First-principles data

NaPSn (space group P63mc) by optB86b-vdW -> formation energy -0.31 eV per atom